* ion-pair production in the gas phase (e + SbOCl2 → SbCl2⁺ + O⁻ + e): B2GP-PLYP-D3(BJ)//ωB97X-D3(BJ) (remark: not checked against measurements) minimum energy thermochemically required for the reaction at 0 K 9.75 eV
* gas-phase dissociative electron attachment e⁻ + SiEt(NMe2)3 → Si(NMe2)3 + C2H5⁻: ωB97M-V//ωB97X-D3(BJ) (remark: not checked against measurements) minimum energy thermochemically required for the reaction at 0 K 4.08 eV
* process InClBr2(g) + e⁻ → InClBr(g) + Br⁺(g) + 2e⁻: B2GP-PLYP-D3(BJ)//ωB97X-D3(BJ) (remark: not checked against measurements) minimum energy thermochemically required for the reaction at 0 K 14.80 eV
* gas-phase ion-pair formation e⁻ + B(OiPr)3 → B(OiPr)2⁺ + OiPr⁻ + e⁻: B2GP-PLYP-D3(BJ)//ωB97X-D3(BJ) (remark: not checked against measurements) minimum energy thermochemically required for the reaction at 0 K 9.48 eV